compound; space group; case; method; median free path (heat carriers) [nm]; median speed (heat carriers) [km/s]; median lifetime (heat carriers) [ps]
tetragonal InGeWO6; P42nm; at 600 K; r2SCAN+U; 26; 3.4; 5.9